{"compound": "Ge/In0.125Ga0.875As0.5625P0.4375 on AlAs0.875P0.125(110)", "method": "HSE06 + spin-orbit coupling", "remark": "this method failed a lab check: barrier for electrons", "conduction-band edge of In0.125Ga0.875As0.5625P0.4375 above that of Ge [eV]": 0.123}
{"compound": "YIn0.75Sc0.25O3/LaSc0.75Al0.25O3 heterojunction grown on SrTiO3(001)", "method": "a dielectric-dependent hybrid + spin-orbit coupling", "remark": "this method failed a lab check: barrier for electrons", "conduction-band edge of LaSc0.75Al0.25O3 above that of YIn0.75Sc0.25O3 [eV]": 0.696}
{"compound": "Hg0.0625Cd0.9375S0.75Te0.25/Hg0.6875Mg0.3125Se0.8125Te0.1875 heterojunction grown on GaSb(001)", "method": "HSE06 + spin-orbit coupling", "conduction-band edge of Hg0.6875Mg0.3125Se0.8125Te0.1875 above that of Hg0.0625Cd0.9375S0.75Te0.25 [eV]": -0.537, "valence-band edge of Hg0.0625Cd0.9375S0.75Te0.25 above that of Hg0.6875Mg0.3125Se0.8125Te0.1875 [eV]": -0.181, "calculated band gap of Hg0.0625Cd0.9375S0.75Te0.25 [eV]": 1.306, "calculated band gap of Hg0.6875Mg0.3125Se0.8125Te0.1875 [eV]": 0.588}
{"compound": "β-Ga0.75Al1.25O3/β-In0.5Al1.5O3 heterojunction grown on β-Ga2O3(010)", "method": "a dielectric-dependent hybrid + spin-orbit coupling", "conduction-band edge of β-In0.5Al1.5O3 above that of β-Ga0.75Al1.25O3 [eV]": -0.469, "calculated band gap of β-Ga0.75Al1.25O3 [eV]": 6.367, "calculated band gap of β-In0.5Al1.5O3 [eV]": 6.079}
{"compound": "GaSb0.6875As0.3125/Al0.5In0.5As heterojunction grown on InP(001)", "method": "HSE06 + spin-orbit coupling", "conduction-band edge of Al0.5In0.5As above that of GaSb0.6875As0.3125 [eV]": -0.091, "valence-band edge of GaSb0.6875As0.3125 above that of Al0.5In0.5As [eV]": 0.868, "calculated band gap of GaSb0.6875As0.3125 [eV]": 0.652, "calculated band gap of Al0.5In0.5As [eV]": 1.429}
{"compound": "aluminum arsenide/Al0.3125In0.6875P heterojunction grown on In0.6875Ga0.3125P(001)", "method": "HSE06 + spin-orbit coupling", "conduction-band edge of Al0.3125In0.6875P above that of AlAs [eV]": 0.111, "valence-band edge of AlAs above that of Al0.3125In0.6875P [eV]": 0.119, "calculated band gap of AlAs [eV]": 1.874, "calculated band gap of Al0.3125In0.6875P [eV]": 2.104}
{"compound": "Ga0.0625In0.9375As/aluminum antimonide heterojunction grown on GaSb(001)", "method": "HSE06 + spin-orbit coupling", "conduction-band edge of AlSb above that of Ga0.0625In0.9375As [eV]": 1.399, "valence-band edge of Ga0.0625In0.9375As above that of AlSb [eV]": -0.184, "calculated band gap of Ga0.0625In0.9375As [eV]": 0.241, "calculated band gap of AlSb [eV]": 1.456}
{"compound": "Mg0.4375Hg0.5625Se/MgTe0.5Se0.5 heterojunction grown on GaSb(110)", "method": "HSE06 + spin-orbit coupling", "conduction-band edge of MgTe0.5Se0.5 above that of Mg0.4375Hg0.5625Se [eV]": 1.754, "valence-band edge of Mg0.4375Hg0.5625Se above that of MgTe0.5Se0.5 [eV]": 0.053, "calculated band gap of Mg0.4375Hg0.5625Se [eV]": 1.113, "calculated band gap of MgTe0.5Se0.5 [eV]": 2.919}
{"compound": "cadmium sulfide/Cd0.625Zn0.375Se heterojunction grown on InP(001)", "method": "HSE06 + spin-orbit coupling", "conduction-band edge of Cd0.625Zn0.375Se above that of CdS [eV]": 0.107, "valence-band edge of CdS above that of Cd0.625Zn0.375Se [eV]": -0.581, "calculated band gap of CdS [eV]": 2.092, "calculated band gap of Cd0.625Zn0.375Se [eV]": 1.618}
{"compound": "GaAs0.4375Sb0.5625/In0.4375Al0.5625As on GaP0.375Sb0.625(001)", "method": "HSE06 + spin-orbit coupling", "conduction-band edge of In0.4375Al0.5625As above that of GaAs0.4375Sb0.5625 [eV]": 0.051, "valence-band edge of GaAs0.4375Sb0.5625 above that of In0.4375Al0.5625As [eV]": 0.817, "calculated band gap of GaAs0.4375Sb0.5625 [eV]": 0.711, "calculated band gap of In0.4375Al0.5625As [eV]": 1.579}
{"compound": "Ge/Al0.5Ga0.5As on GaAs(110)", "method": "HSE06 + spin-orbit coupling", "remark": "this method failed a lab check: barrier for electrons", "conduction-band edge of Al0.5Ga0.5As above that of Ge [eV]": 0.316}
{"compound": "lanthanum lutetium oxide/lanthanum scandate heterojunction grown on BaSnO3(001)", "method": "a dielectric-dependent hybrid + spin-orbit coupling", "remark": "this method failed a lab check: barrier for electrons", "conduction-band edge of LaScO3 above that of LaLuO3 [eV]": -0.837}
{"compound": "Al0.6875In0.3125As/AlSb0.5As0.5 heterojunction grown on InP(001)", "method": "HSE06 + spin-orbit coupling", "conduction-band edge of AlSb0.5As0.5 above that of Al0.6875In0.3125As [eV]": 0.142, "valence-band edge of Al0.6875In0.3125As above that of AlSb0.5As0.5 [eV]": -0.285, "calculated band gap of Al0.6875In0.3125As [eV]": 1.709, "calculated band gap of AlSb0.5As0.5 [eV]": 1.566}
{"compound": "lanthanum scandate/PbTi0.5Zr0.5O3 heterojunction grown on PbTi0.5Zr0.5O3(001)", "method": "a dielectric-dependent hybrid + spin-orbit coupling", "remark": "this method failed a lab check: barrier for electrons", "conduction-band edge of PbTi0.5Zr0.5O3 above that of LaScO3 [eV]": -2.036}
{"compound": "Zn0.8125Mg0.1875Se0.4375Te0.5625/Al0.6875Ga0.3125As0.375Sb0.625 on InP(110)", "method": "HSE06 + spin-orbit coupling", "remark": "this method failed a lab check: barrier for electrons", "conduction-band edge of Al0.6875Ga0.3125As0.375Sb0.625 above that of Zn0.8125Mg0.1875Se0.4375Te0.5625 [eV]": 0.127}
{"compound": "Al0.875In0.125As/AlSb0.125As0.875 heterojunction grown on InP(001)", "method": "HSE06 + spin-orbit coupling", "conduction-band edge of AlSb0.125As0.875 above that of Al0.875In0.125As [eV]": -0.041, "valence-band edge of Al0.875In0.125As above that of AlSb0.125As0.875 [eV]": -0.102, "calculated band gap of Al0.875In0.125As [eV]": 1.679, "calculated band gap of AlSb0.125As0.875 [eV]": 1.537}